In₄SiO₈ (No. 12), under an applied pressure of 12 GPa; PET-OMAD-S (machine-learned potential); volume: 11.6 Å^3/atom
Nb₃Mo₁₃ (No. 38), -2.4% biaxial (001) strain at constant perpendicular cell length; DFT (PBEsol); mean density of states in a window of roughly ±0.4 eV centred on EF: 0.545 states/eV per atom; strain energy: 35.89 meV atom⁻¹; average in-plane normal stress (+ tensile, − compressive): -16.10 GPa